Calculated properties

| compound | symmetry | case | theory | remark | ΔEB(Ag 3d) relative to Ag_Zn (q = -1) [eV] | Ag 3d BE shift due to initial-state effects, relative to the Ag-on-Zn defect at q = -1 [eV] | final-state screening term in ΔEB(Ag 3d) relative to Ag_Zn(q = -1) [eV] |
|---|---|---|---|---|---|---|---|
| wurtzite ZnO | P63mc | Ag on Zn's site next to a vacancy of O, charge -1, atom: Ag with 3 O at 2.36 Å and 3 Zn at 2.55 to 2.56 Å, part of the defect | r2SCAN ΔSCF | such values missed their lab check, which had only other elements | 1.22 | 1.94 | -0.72 |